Computed values

formula, case, functional, minimum P–Y interatomic distance in charge state -4 [angstrom], minimum P–Y interatomic distance in charge state -5 [angstrom]
orthorhombic yttrium(III) fluoride, P_i, DD-RSH-CAM, 2.71, 2.67